First-principles data

r2SCAN run on SrIn6 (P4/nbm) finished: interband contribution to ε2 at 0.5 eV = 81, interband contribution to ε2 at 0.75 eV = 46, interband contribution to ε2 at 1 eV = 38, interband contribution to ε2 at 1.25 eV = 43, interband contribution to ε2 at 1.5 eV = 39, interband contribution to ε2 at 2 eV = 33
r2SCAN run on SrIrPdGaSn (P4/nmm) finished: interband contribution to ε2 at 0.5 eV = 71, interband contribution to ε2 at 0.75 eV = 37, interband contribution to ε2 at 1 eV = 31, interband contribution to ε2 at 1.25 eV = 25, interband contribution to ε2 at 1.5 eV = 20, interband contribution to ε2 at 2 eV = 13
r2SCAN run on MgRuGa5 (P4/mmm) finished: interband contribution to ε2 at 0.5 eV = 68, interband contribution to ε2 at 0.75 eV = 45, interband contribution to ε2 at 1 eV = 35, interband contribution to ε2 at 1.25 eV = 33, interband contribution to ε2 at 1.5 eV = 32, interband contribution to ε2 at 2 eV = 30
r2SCAN run on AlGa3Sr (I4mm) finished: interband contribution to ε2 at 0.5 eV = 41, interband contribution to ε2 at 0.75 eV = 33, interband contribution to ε2 at 1 eV = 21, interband contribution to ε2 at 1.25 eV = 17, interband contribution to ε2 at 1.5 eV = 23, interband contribution to ε2 at 2 eV = 26
r2SCAN run on Mg2RhZn3 (R-3m) finished: interband contribution to ε2 at 3 eV = 17, interband contribution to ε2 at 5 eV = 6.2
r2SCAN run on AuRu4Sc5 (P4/mmm) finished: interband contribution to ε2 at 3 eV = 14, interband contribution to ε2 at 5 eV = 12
r2SCAN run on Ni5Sc4Zn (P4/mmm) finished: interband contribution to ε2 at 3 eV = 12, interband contribution to ε2 at 5 eV = 10
r2SCAN run on BIrPd (Fdd2) finished: interband contribution to ε2 at 0.5 eV = 98, interband contribution to ε2 at 0.75 eV = 69, interband contribution to ε2 at 1 eV = 41, interband contribution to ε2 at 1.25 eV = 29, interband contribution to ε2 at 1.5 eV = 23, interband contribution to ε2 at 2 eV = 17
r2SCAN run on Al2Co2IrMn2Ni (P-4m2) finished: interband contribution to ε2 at 0.5 eV = 31, interband contribution to ε2 at 0.75 eV = 26, interband contribution to ε2 at 1 eV = 21, interband contribution to ε2 at 1.25 eV = 18, interband contribution to ε2 at 1.5 eV = 16, interband contribution to ε2 at 2 eV = 19
r2SCAN+rVV10 run on BaTiSe3 (C2221) finished: interband contribution to ε2 at 0.5 eV = 6.7, interband contribution to ε2 at 0.75 eV = 13, interband contribution to ε2 at 1 eV = 4.6, interband contribution to ε2 at 1.25 eV = 2.9, interband contribution to ε2 at 1.5 eV = 4.1, interband contribution to ε2 at 2 eV = 9.5
r2SCAN run on PtCu2Zn (I-4m2) finished: interband contribution to ε2 at 3 eV = 9.0, interband contribution to ε2 at 5 eV = 6.1
r2SCAN+rVV10 run on SrNiBi2 (C2/m) finished: interband contribution to ε2 at 0.5 eV = 70, interband contribution to ε2 at 0.75 eV = 28, interband contribution to ε2 at 1 eV = 17, interband contribution to ε2 at 1.25 eV = 13, interband contribution to ε2 at 1.5 eV = 15, interband contribution to ε2 at 2 eV = 7.0
r2SCAN+rVV10 run on As2SbY3 (Immm) finished: interband contribution to ε2 at 3 eV = 10, interband contribution to ε2 at 5 eV = 9.4
r2SCAN run on PtZn8 (I4/mmm) finished: interband contribution to ε2 at 0.5 eV = 91, interband contribution to ε2 at 0.75 eV = 67, interband contribution to ε2 at 1 eV = 61, interband contribution to ε2 at 1.25 eV = 45, interband contribution to ε2 at 1.5 eV = 34, interband contribution to ε2 at 2 eV = 20
r2SCAN+rVV10 run on NOSi2Sr6 (Fm-3m) finished: interband contribution to ε2 at 0.5 eV = 7.0, interband contribution to ε2 at 0.75 eV = 3.8, interband contribution to ε2 at 1 eV = 3.1, interband contribution to ε2 at 1.25 eV = 1.4, interband contribution to ε2 at 1.5 eV = 1.3, interband contribution to ε2 at 2 eV = 2.1
r2SCAN run on AuGaScZn (F-43m) finished: interband contribution to ε2 at 0.5 eV = 17, interband contribution to ε2 at 0.75 eV = 13, interband contribution to ε2 at 1 eV = 27, interband contribution to ε2 at 1.25 eV = 50, interband contribution to ε2 at 1.5 eV = 37, interband contribution to ε2 at 2 eV = 18